Q: What does r²SCAN+rVV10 give for KPaAs2 [R-3m]?
A: The nearest-neighbour bond length d(Pa–As) is 2.85 angstrom and the nearest-neighbour bond length d(K–As) is 3.38 angstrom.

Task: estimate the r2SCAN result for cubic MgMnPdAu [F-43m].
Answer: Fermi-level DOS projected onto Mn 3d orbitals (per eV per Mn atom) 0.20, Fermi-level DOS projected onto Pd 4d orbitals (per eV per Pd atom) 0.13 and Fermi-level DOS projected onto Au 5d orbitals (per eV per Au atom) 0.052

Task: estimate the r2SCAN result for tetragonal Ca5RhAu4 [P4/mmm].
Answer: shear modulus G 24.7 GPa, E 64.9 GPa, Poisson ratio 0.32, density ρ 8.00 g/cm^3, bulk modulus B 58.9 GPa and universal elastic anisotropy index 0.12

Q: What does r2SCAN give for orthorhombic SrRu2Si2 [Fddd]?
A: The unscreened Drude plasma energy is 1.81 eV, the minimum unscreened ħω_p over polarizations is 1.38 eV, the energy of the lowest plasmon mode is 17.13 eV, the solar absorptance of an opaque sample is 53 %, the visible light transmittance of a 10 nm film is 32 % and the hyperbolic window width is 0.00 eV.

Q: What does r2SCAN give for tetragonal BaAu2GaGe [P4/nmm]?
A: The Drude plasma energy ħΩ_p is 4.27 eV, the root mean square (RMS) electron velocity on the Fermi surface is 5.77 ×10⁵ m/s, the λ × ρ_0 is 17.9 ×10⁻¹⁶ Ω m², the smallest principal plasma frequency is 2.52 eV, the maximum plasma frequency is 4.92 eV and the resistivity–mean free path product along the best axis is 13.4 ×10⁻¹⁶ Ω m².

Q: What does r²SCAN with spin–orbit coupling give for hexagonal FrCaI3 [P63/mmc]?
A: The VB spin splitting is 0.00 meV, the valence-band spin-splitting strength α_v is 0.00 eV Å, the spin-orbit-induced spin splitting in the conduction band is 0.00 meV and the conduction-band spin-splitting coefficient α is 0.00 eV Å.

Task: estimate the r²SCAN+rVV10 result for C11H18N4S3 [P21].
Answer: average electron effective mass 3.50 m_0

Q: What does r2SCAN give for tetragonal MgZr2Ge2 [P4/mbm]?
A: The shortest Ge–Ge distance is 2.76 angstrom, the nearest-neighbour bond length d(Mg–Ge) is 2.76 angstrom and the nearest-neighbour bond length d(Zr–Ge) is 2.76 angstrom.

Task: estimate the r²SCAN+rVV10 result for C8H14O4 [P1].
Answer: energy separation ΔE to the next valence band 0.08 eV

Q: What does r²SCAN shifted to the HSE06 gap with spin–orbit coupling give for orthorhombic K5Tl3O [Cmcm]?
A: The refractive index n along [100] at λ = 589 nm is 2.81, the b-axis refractive index at 589 nm is 2.85 and the refractive index n_c at 589 nm is 2.66.

Task: estimate the r²SCAN+rVV10 result for SrSnSb [P4/nmm].
Answer: average volume per atom 34.1 Å³ per atom

Q: What does r²SCAN+U give for monoclinic NiP2TeO8 [P21/m]?
A: The ⟨q_Bader⟩(Ni) is 1.46 e, the ⟨q_Bader⟩(P) is 3.87 e, the ⟨q_Bader⟩(Te) is 2.57 e and the ⟨q_Bader⟩(O) is -1.47 e.